First-principles data

| Formula | System | Functional | Remark | Result |
|---|---|---|---|---|
| fluorine-on-oxygen substitutional defect in amorphous indium-gallium-zinc oxide (In:Ga:Zn molar ratio of 2:3:1) | O site, original bond lengths Ga–O 1.86 Å, Zn–O 2.05 Å, In–O 2.10 and 2.30 Å, E_F at the CBM, referenced to ½F₂ and ½O₂ | HSE | a learned potential made the glass; not checked against measurements; one site in one model | formation energy (charge +1) -0.67 eV; formation energy (charge -1) 1.58 eV |
| SiF3 adsorbed on Mo/Si-terminated tetragonal MoSi2(110) | - | RPBE//rev-vdW-DF2 | the same calculation in rev-vdW-DF2 missed its lab check | formation energy (against HF(g), SiH4(g) and H2(g)) -4.05 eV |
| CH2C(O)CHC(CH)O adsorbed on Ru(10-11) | - | optB88-vdW//rev-vdW-DF2 | the same calculation in rev-vdW-DF2 missed its lab check | formation energy (against CH4(g), H2O(g) and H2(g)) 4.11 eV |
| CCHO on the (321) surface of molybdenum | - | r²SCAN+rVV10//rev-vdW-DF2 | the same calculation in rev-vdW-DF2 missed its lab check | formation energy (against CH4(g), H2O(g) and H2(g)) 0.90 eV |
| BOC(CF3)(CHC(CF3)(O)) adsorbed on Ir(211) | - | RPBE//rev-vdW-DF2 | the same calculation in rev-vdW-DF2 missed its lab check | formation energy (against BH3(g), H2O(g), CH4(g), HF(g) and H2(g)) 8.80 eV |
| Si₂ adsorbed on Si-terminated MnP-type RhSi(011) (axes b < a < c) | - | r²SCAN+rVV10//rev-vdW-DF2 | the same calculation in rev-vdW-DF2 missed its lab check | formation energy (against SiH4(g) and H2(g)) -0.42 eV |
| O interstitial near the amorphous Al₂O₃/amorphous InGaZn₄O₇ interface | host a-Al₂O₃, depth from interface 2: 5.4 Å, bonded neighbors: 1 O at q = +2, 4 Al at q = -2, Fermi level: VBM of a-InGaZn₄O₇, reservoir: O₂ molecules | HISS | one site in one model; its depth differs with its charge; not checked against measurements | formation energy (charge -1) 4.20 eV |
| CHNH₂ adsorbed on Al-terminated γ-TiAl(110) | - | rev-vdW-DF2 | this method missed its lab check | formation energy (against CH4(g), NH3(g) and H2(g)) 1.03 eV |
| interstitial F in amorphous InGaZnO4 (cooled at 270 K/ps) | at a site where it rests at charge -1 as a fluoride ion, with F bonded to Zn at 1.99 Å, In at 2.09 Å, Zn at 2.36 Å, Fermi level at the conduction band minimum, against ½F2 | HSE | a learned potential made the glass; not checked against measurements; one site in one model | formation energy (charge -1) -3.14 eV |
| an O vacancy in amorphous Ga-Zn oxide (Ga:Zn = 1:1) | mean over 6 sites with 1 Ga + 2 Zn around the O site, Fermi level at the conduction band minimum, against ½O2 | HSE | a learned potential made the glass; not checked against measurements | formation energy (charge 0) 3.44 eV |
| CH₂C(O)CHC(CH)O on the (111) surface of rhodium precovered with 6.0 CO species per nm² | supercell area of 1.01 nm² | r²SCAN+rVV10//rev-vdW-DF2 | the same calculation in rev-vdW-DF2 missed its lab check on clean surfaces; the slab's lower magnetic state isn't used | formation energy (against CH4(g), H2O(g) and H2(g)) 6.37 eV; change in adsorption energy from the clean surface (positive if weaker) 0.34 eV |
| interstitial F in amorphous In-Ga-Zn oxide (In:Ga:Zn = 5:1:3) | at a site where it rests at charge -1 as a fluoride ion, with F bonded to In at 2.23 Å, In at 2.27 Å, In at 2.32 Å, Fermi level at the conduction band minimum, against ½F2 | HISS | a learned potential made the glass; not checked against measurements; one site in one model | formation energy (charge -1) -3.03 eV |